DFT results

Calculations on ordered Sr1.5Ca0.5CuSb (space group P-4m2, No. 115) with DFT-HSE06 yield a V/N of 29.3 Å³/atom. With DFT-r2SCAN, we obtain for ordered In0.25Al0.5Ga0.25As0.25P0.25Sb0.5 (space group P1, No. 1) ((2+2) SL) a formation enthalpy of -0.37 eV/atom. Calculations on ordered Mg0.5Cd0.5Sc2O (space group R-3m, No. 166) ((2+2) SL) with DFT-PBEsol yield a density of electronic states g(E) within roughly 0.4 eV on either side of the Fermi level of 0.601 states/eV per atom. Calculations on Sc4Ag2MgCu (space group C2/m) (2 + 2 superlattice) with MACE-MPA-0 (machine-learned potential) yield a VRH shear modulus G of 28.14 GPa, an E_Hill of 73.57 GPa, a ν_VRH of 0.307, a polycrystalline longitudinal sound velocity of 4.508 km/s, a S-wave velocity of the polycrystalline material of 2.378 km/s and a θ_D from elastic constants of 290.8 K. Calculations on Al1 In1 N1 Sb1 (space group P-4m2, No. 115) with DFT-PBEsol yield a density of electronic states g(E) within roughly 0.4 eV on either side of the Fermi level of 0.281 states/eV per atom. Calculations on As2 La1 P2 Sc3 (space group Cmmm, No. 65) ((1+1) SL) with rSCAN yield a density of electronic states g(E) within roughly 0.4 eV on either side of the Fermi level of 0.117 states/eV per atom. Calculations on Al3 Cu1 Ti2 (space group P-6m2, No. 187) with OFR2 yield a calculated bandgap of 0.00 eV. Calculations on Ag1 In1 S2 (space group R-3m, No. 166) with WC yield a bulk modulus B of 82 GPa. Experimentally, Ag1 In1 S2 (chalcopyrite, I-42d) has a bulk modulus of 54.1 GPa.